Crystal, Symmetry, Functional, Magnetic moment [μ_B/atom]
ordered BaSr0.5Ca0.5InSbO6, #1, HSE, 0.00